According to r2SCAN, Mo4Co3Cu3 (P3m1) has a formation energy per atom of 0.3 eV/atom.

According to PBEsol, Sc5Ir6Al (Immm) has a Debye temperature derived from elastic moduli of 353.6 K.

At the PBEsol level, NaNdTa2O6 (Fm-3m) shows a formation energy per atom of -2.9 eV/atom.

According to HSE06+D3, CIN (Pmmn) has a CBM effective mass of 1.17 m_0.

According to LDA, Pd3Te8 (R-3) has a calculated bandgap of 0.0 eV.

At the r2SCAN+SOC level, Pd2Pt13 (P-1) (remark: doubtful: it includes the strain energy of another functional's geometry) shows a formation energy per atom of 0.0 eV/atom.

At the TASK level, SrLa2Cu3Ag3 (P-62m) (+1.6% uniaxial strain along [11-20]) shows an average DOS within approximately ±0.2 eV of the Fermi level of 0.567 states/eV per atom.

According to PBEsol+DMFT, MnAgTl2Te4 (I-42m) has a largest screened d-shell local moment in the paramagnetic phase of 3.974 Bohr magnetons and a largest instantaneous d-shell magnetic moment of 4.057 Bohr magnetons.

At the PET-OMat-S (machine-learned potential) level, MnPd8 (I4/mmm) shows a single-crystal elastic constant C44 of 76.63 GPa, an isotropic Poisson ratio (VRH) of 0.340, a longitudinal wave speed cL in a polycrystal of 4.318 km/s, a transverse elastic wave velocity in the polycrystal of 2.126 km/s and a Debye temperature derived from elastic moduli of 287.1 K.

According to r2SCAN+D3(BJ)-ATM, C4O2S4 (P21/c) (at 1.5 GPa) has a CBM effective mass of 2.86 m_0.

According to HSE06, MnNi5Al (P4/mmm) (remark: not the ground state; doubtful: it relaxed to a cell whose proportions differ from the given one's by over 8%) has a formation energy per atom of -0.1 eV/atom.

According to r2SCAN, K3MoS4 (I-43m) has an average DOS within approximately ±0.2 eV of the Fermi level of 0.463 states/eV per atom, a spin polarization near the Fermi level of 99.90 % and a maximum site-projected spin moment of 0.782 Bohr magnetons.

According to rVV10, tetragonal CHN (at 0.5 GPa) has a softest optical mode frequency at q = 0 (negative if unstable) of 232.3 cm-1.

According to PBEsol+SOC, SrCo3 (R-3m) has a calculated bandgap of 0.0 eV.

According to rev-vdW-DF2, HfTa2SnSe8 (P2/m) has a formation energy per atom of -0.8 eV/atom.

At the r2SCAN+rVV10 level, H2Ca2O3 (P-3m1) (+1.6% uniaxial strain along [11-20], other dimensions held) shows a calculated minimum vertical band gap of 4.398 eV.

At the PBEsol level, Ta3ZnN (Cmcm) shows a Debye temperature derived from elastic moduli of 364.4 K.

At the r2SCAN level, Cd2Zn3S2Te3 (R3m) shows a CBM effective mass of 0.13 m_0.

At the AM05 level, WPb3S4Se4 (R3m) (on the lattice of WSn3S4Se4) shows an average DOS within approximately ±0.4 eV of the Fermi level of 0.543 states/eV per atom.

According to PBEsol, Nb2SeS (Cm) has a V/N of 16 Å^3/atom.

At the r2SCANh level, Ca6SnSiO2 (P4/mmm) (+1.2% biaxial strain in the (110) plane) shows a calculated bandgap of 0.5 eV.

At the PBEsol level, Mo8Cr (I4/mmm) shows an average DOS within approximately ±0.2 eV of the Fermi level of 0.629 states/eV per atom.

According to MACE-MPA-0 (machine-learned potential), Ba2ZnSeO6 (Fm-3m) has a longitudinal wave speed cL in a polycrystal of 5.030 km/s, a transverse elastic wave velocity in the polycrystal of 2.554 km/s and a Debye temperature derived from elastic moduli of 359.3 K.

According to PBEsol, MgZnHg2Te4 (I-42m) (+2% biaxial strain in the (001) plane) has a V/N of 33 Å^3/atom.

According to PBEsol+DMFT, Mn2SnSe4 (I-42m) (on the lattice of Mn2GeSe4) has a largest screened d-shell local moment in the paramagnetic phase of 4.682 Bohr magnetons and a largest instantaneous d-shell magnetic moment of 4.716 Bohr magnetons.

According to BEEF-vdW, MgSc2CSn (P4/mmm) has an average DOS within approximately ±0.2 eV of the Fermi level of 0.154 states/eV per atom, a G_VRH of 75.92 GPa, a polycrystalline Young's modulus (Hill) of 177.8 GPa, a single-crystal elastic constant C11 of 206.7 GPa, a single-crystal elastic constant C12 of 34.34 GPa and a single-crystal elastic constant C13 of 41.18 GPa.

According to PBEsol, Al4PAsSb2 (Cm) (+3% uniaxial strain along [001], other dimensions held) (remark: doubtful) has a reciprocal of the direction-averaged inverse hole effective mass of 0.205 m_0.

At the r2SCAN level, In5AlP5Sb (Pmm2) (+2% uniaxial strain along [100], other dimensions held) shows a ⟨dNN⟩ of 2.558 Å, a minimum first-shell distance around Al of 2.434 Å and a largest Al–ligand distance in the first coordination shell of 2.457 Å.

According to PBEsol, MgHg2STe2 (Cm) (at 0.5 GPa) has a V/N of 30 Å^3/atom.

According to LDA, Co4Cu3 (I4/mmm) has an average DOS within approximately ±0.2 eV of the Fermi level of 1.091 states/eV per atom, a spin polarization near the Fermi level of -63.21 % and a maximum site-projected spin moment of 1.456 Bohr magnetons.

According to r2SCAN, cadmium metastannate (CdSnO3) (R-3) (R-3 order with 62% unlike pairs) has a density of 7.144 g/cm3, a ⟨dNN⟩ of 2.069 Å, an a of 5.547 Å and a unit cell dimension c of 29.22 Å. As measured, CdSnO3 (perovskite type, Pnma) has a density of 7.615 g/cm³ (X-ray cell volume).

According to r2SCAN, HfNb6C2N5 (Imm2) (at 12 GPa) has a V/N of 11 Å^3/atom.